Q: What does HSE12s give for Sc2Ni8AlIn (space group Immm)?
A: The atomic volume is 13.6 A^3/atom.